Simulation summary

At the r2SCAN level, H at the Σ3 (112)[1-10] symmetric tilt grain boundary (coherent twin) in bcc W (interstitial, 2.71 solute atoms per nm²) shows a minimum H-W internuclear distance of 1.96 angstrom, a net atomic charge of the H solute from Bader analysis of -0.49 e and a normal expansion relative to the clean grain boundary of 0.03 angstrom.